DFT results

- Nb2HfC3 [P-3m1]: DFT-r2SCAN volume 11.6 Å³/atom
- TaLuSr2O6 [Fm-3m]: r2SCANh volume 14.0 Å³/atom